tau-phase Tm₂Ni₂₁B₆ | r2SCAN | average Bader volume per Tm atom 12.6 Å³ | average Bader volume per Ni atom 10.7 Å³ | average Bader volume per B atom 7.3 Å³
orthorhombic Y₂ScSe₃ (#71) | r2SCAN | mean Bader charge on yttrium atoms 1.69 e | mean Bader charge on scandium atoms 1.56 e | mean Bader charge on selenium atoms -1.65 e
CsMnP4O12 (P21) | r²SCAN+U | hole effective mass along b 4.8 m₀ | hole effective mass along the a axis 16 m₀
orthorhombic ZrRu₆Ga₅ (#65) | r2SCAN | zz component of the Zr electric-field-gradient tensor in its principal axis system -0.50 ×10²¹ V/m² | asymmetry parameter η of the Zr EFG tensor 0.44 | abs(CQ) for Zr 2.14 MHz | highest nuclear quadrupole resonance frequency of zirconium 0.621 MHz